r2SCAN+SOC run on Hf3Ti3Ge2Si [P-62m], (10-10) surface, 18.1 Å film finished: electronic density of states near the Fermi level (within about 0.2 eV) = 0.700 states/eV per atom
v2-sregTM run on (100) Mg2PtPd3 surface [Cmmm], thickness t = 4.0 Å (remark: doubtful) finished: electronic density of states near the Fermi level (within about 0.2 eV) = 0.663 states/eV per atom
HISS run on WSnS2Se2 [Cm] finished: electronic density of states near the Fermi level (within about 0.2 eV) = 0.244 states/eV per atom
GGA-PBEsol run on (11-20) W2RuNi2Si4 surface [P3m1], thickness t = 7.8 Å finished: electronic density of states near the Fermi level (within about 0.2 eV) = 0.525 states/eV per atom
HSE12s run on NbMo4SSe9 [Cm], sheet, 1 layer finished: electronic density of states near the Fermi level (within about 0.2 eV) = 0.360 states/eV per atom
r²SCAN run on Ca3Mg3In2Ga, slab model of the (10-10) surface, approximately 14 Å thick, indexed in the ordered unit cell, with Ba on the outermost Ca sites (remark: doubtful) finished: electronic density of states near the Fermi level (within about 0.2 eV) = 0.556 states/eV per atom
DFT-LDA run on IrAu8 [I4/mmm] finished: electronic density of states near the Fermi level (within about 0.2 eV) = 0.544 states/eV per atom
r²SCAN run on (100) La2Pt2In surface [P4/mbm], thickness t = 3.9 Å (remark: doubtful) finished: electronic density of states near the Fermi level (within about 0.2 eV) = 0.906 states/eV per atom
HSE run on (11-20) CaLaRh4In2 surface [P-6m2], thickness t = 4.5 Å finished: electronic density of states near the Fermi level (within about 0.2 eV) = 0.485 states/eV per atom
GGA-PBEsol run on (110) Rh2CoAl surface [Fm-3m], thickness t = 8.3 Å finished: electronic density of states near the Fermi level (within about 0.2 eV) = 1.216 states/eV per atom, maximum atom-resolved spin moment = 2.084 μB
GGA-PBEsol run on (100) YPd5Al2 surface [I4/mmm], thickness t = 4.1 Å (remark: doubtful) finished: electronic density of states near the Fermi level (within about 0.2 eV) = 0.578 states/eV per atom
HSE run on CaLa4Zn5 [P4/mmm], (110) surface, 7.8 Å film finished: electronic density of states near the Fermi level (within about 0.2 eV) = 0.676 states/eV per atom